First-principles data

[r2SCAN] monoclinic Ni₇Pt₂B₈ [C2/m]: density = 9.83 g/cm³, energy above competing phases = 31 meV/atom, cohesive energy = 5.72 eV/atom, states at Fermi level = 0.29 per eV per atom
[r2SCAN] Ho6Ni16Si7 [Fm-3m]: density = 8.97 g/cm³, energy above competing phases = 17 meV/atom, states at Fermi level = 0.67 per eV per atom
[r2SCAN] Pt3Cu4Zn [P63/mmc]: density = 14.03 g/cm³, energy above competing phases = 78 meV/atom, cohesive energy = 4.46 eV/atom, states at Fermi level = 0.39 per eV per atom
[r2SCAN] Li2Si4O9 [P21/c]: density = 2.46 g/cm³, cohesive energy = 6.04 eV/atom
[r²SCAN+rVV10] tetragonal ordered NaIn₀.₅Ga₀.₅Te₂ [I-42m]: density = 5.19 g/cm³, energy above competing phases = 3 meV/atom, cohesive energy = 2.96 eV/atom
[r2SCAN] monoclinic Ti₁₆N₂₁ [C2/m]: density = 4.51 g/cm³, energy above competing phases = 70 meV/atom, cohesive energy = 6.40 eV/atom, states at Fermi level = 0.12 per eV per atom
[r2SCAN] hexagonal Mn₂Si [P6₃/mmc]: density = 6.05 g/cm³, cohesive energy = 3.97 eV/atom, states at Fermi level = 0.344 per eV per atom; vs experimental value: Mn2Si (phase not stated): density = 6.2 g/cm³ (288 K)
[r2SCAN] rhombohedral ordered Hf₀.₃₇₅Zr₀.₆₂₅N [R-3m]: density = 9.63 g/cm³, energy above competing phases = 41 meV/atom, cohesive energy = 7.29 eV/atom, states at Fermi level = 0.30 per eV per atom
[r2SCAN] orthorhombic Cu₂Ni₂Mo₃O₁₂ [Pnma]: density = 5.15 g/cm³, energy above competing phases = 15 meV/atom, cohesive energy = 5.25 eV/atom
[r2SCAN] tetragonal La₂MgO₂ [I4/mmm]: density = 4.34 g/cm³, energy above competing phases = 46 meV/atom, cohesive energy = 5.51 eV/atom, states at Fermi level = 0.28 per eV per atom
[r2SCAN] orthorhombic Hf₂AlSi₃ [Amm2]: density = 7.86 g/cm³, energy above competing phases = 13 meV/atom, cohesive energy = 5.61 eV/atom, states at Fermi level = 0.24 per eV per atom
[r2SCAN] trigonal PbMgTeO₆ [P321]: density = 6.89 g/cm³, energy above competing phases = 25 meV/atom, cohesive energy = 4.17 eV/atom